First-principles data

Q: What does PBEsol+D3 give for P on the Te site (next to 2 Cd and 2 Zn) in CdZn2SeTe2 (space group Cm, No. 8) (1 of 12 replaced) (remark: doubtful: it includes the strain energy of another functional's geometry)?
A: The substitutional energy is 0.9 eV.

Task: estimate the HSE12s result for the (11-20) surface plane of AuCrTe2 (space group R-3m, No. 166) (slab thickness = 5.9 Å).
Answer: maximum local spin moment 3.800 μB